Simulation summary

HSE06 predicts that SrPb2Te3 (space group P-3m1) has an electron band mass of 0.19 mₑ.